DFT results

1. Cs2PNO6 (Pm), +2% biaxial strain in the (100) plane: PET-MAD-S 1.6 (machine-learned potential) (remark: doubtful: it relaxed to a cell whose proportions differ from the given one's by over 8%) energy difference ΔE with respect to the unstrained lattice 0.594 meV per atom, half-trace of the in-plane stress tensor (compression negative) 0.124 GPa
2. MgZnO2 (R-3m), +2.4% biaxial strain in the (0001) plane: optB88-vdW energy difference ΔE with respect to the unstrained lattice 12.31 meV per atom, half-trace of the in-plane stress tensor (compression negative) 8.016 GPa